We ran DFT-PBE on HfO8Ti2Zr [Pm] and found that its cell volume per atom is 19 A^3/atom. When the tin dioxide (0001) surface [P3121] (film thickness 8.3 Å) is calculated with DFT-PBEsol, the mean nearest-neighbour distance is 1.955 Å, the distance between the top and bottom atomic planes of the slab is 6.094 Å and the minimum interatomic distance is 1.921 Å. We ran DFT-PBE on substitutional silicon on the aluminum site (Si_Al) (site 3 of 3) in Al3As3Ga2P2 [Cm] (doped with 11.1% silicon) and found that its theoretical width of the largest electronic gap close to EF is 1.356 eV and its theoretical E_gap (HOMO-LUMO) is 0.000 eV. As measured, Bi2Te3 (R-3m) has an ionisation energy of 5.3 eV (photoemission threshold). When a sheet of alpha-bismuth telluride (2L) is calculated with rev-vdW-DF2, the E_vac − E_VBM is 5.2 eV.